{"compound": "monoclinic CaAu2S4O16", "space_group": "C2/m", "method": "DFT-r2SCAN", "bulk modulus [GPa]": 29}
{"compound": "monoclinic BiSnPt2Ba", "space_group": "P21/m", "method": "r2SCAN+rVV10", "interband ε2 (3 eV)": 8.7, "interband ε2 (5 eV)": 7.9}
{"compound": "rhombohedral AlZnCuBa", "space_group": "R3m", "method": "DFT-r2SCAN", "volume [Å³ per atom]": 24.0}
{"compound": "Ca5CrN5", "space_group": "Pbcm", "method": "DFT-r2SCAN", "energy above hull [meV/atom]": 9, "cohesive energy [eV/atom]": 4.53, "density [g/cm³]": 3.22}
{"compound": "hexagonal Hg2La", "space_group": "P6/mmm", "method": "DFT-r2SCAN", "magnetisation [T]": 0.034, "spin polarisation at Fermi level [%]": 24}
{"compound": "monoclinic Tb2SmK3Te6", "space_group": "C2/m", "method": "DFT-HSE06", "remark": "4f levels left out", "calculated least direct gap [eV]": 2.54, "calculated band gap with spin-orbit coupling [eV]": 1.58, "calculated least direct gap with spin-orbit coupling [eV]": 2.41}
{"compound": "orthorhombic Ga4Mg2Sr", "space_group": "Immm", "method": "DFT-r2SCAN", "states at the Fermi level [per eV per atom]": 0.37}
{"compound": "tetragonal PdRh3La2P4", "space_group": "P-4m2", "method": "DFT-r2SCAN", "elastic constant (C11) [GPa]": 242, "elastic constant (C12) [GPa]": 95.8, "elastic constant (C13) [GPa]": 115, "elastic constant (C33) [GPa]": 247, "elastic constant (C44) [GPa]": 79.4, "elastic constant (C66) [GPa]": 33.6}
{"compound": "RuBr4", "space_group": "P2/m", "method": "r2SCAN+rVV10 shifted to the HSE06 gap", "refractive index at 589 nm (at 44° from c)": 3.21, "refractive index at 589 nm (along b)": 2.51, "refractive index at 589 nm (at 42° from a)": 2.61}
{"compound": "monoclinic CoCaBaN2", "space_group": "C2/m", "method": "DFT-r2SCAN", "nearest neighbours (Co–N) [Å]": 1.82, "nearest neighbours (Ca–N) [Å]": 2.36, "nearest neighbours (Ba–N) [Å]": 2.70}
{"compound": "Mg3ZnO4", "space_group": "P-43m", "method": "DFT-r2SCAN", "mean Bader basin volume (Mg) [Å³]": 5.1, "mean Bader basin volume (Zn) [Å³]": 11.2, "mean Bader basin volume (O) [Å³]": 17.1}
{"compound": "LiScF4", "space_group": "I41/a", "method": "DFT-HSE06", "calculated band gap [eV]": 8.84}